DFT results

gaseous NbH2⁺, quintet, rearranged, cation of: niobium dihydride by ωB97X-D3(BJ) -> d_min(Nb–H) 2.042 angstrom, angle subtended at Nb by two H atoms 22 °